Computed values

According to r²SCAN+rVV10, C2H5BrN6PbS (space group P21/c, monoclinic) has a 6s-projected electron count per Pb site in the occupied bands of 1.9, a centroid of the occupied Pb 6s PDOS (E_VBM = 0) of -6.27 eV, a 6p-projected electron count per Pb site in the occupied bands of 1.2, a centroid of the occupied Pb 6p PDOS (E_VBM = 0) of -3.19 eV, a 2p-projected electron count per C site in the occupied bands of 2.0 and a centroid of the occupied C 2p PDOS (E_VBM = 0) of -6.40 eV.

According to DFT-r2SCAN, α-Cu(NO3)2 has an effective mass of holes in the b direction of 2.2 m_0, a hole effective mass along c of 3.9 m_0 and a hole effective mass along the a axis of 5.7 m_0.

According to DFT-r2SCAN, Pu2(CN2)3 (space group C2/m) has a Pu-site μ_spin magnitude (incl. SOC) of 4.29 Bohr magnetons.

According to r²SCAN+rVV10, Cu2Br13 (space group P-1, triclinic) has a ⟨μ_spin(Cu)⟩ including induced moments of 0.50 Bohr magnetons.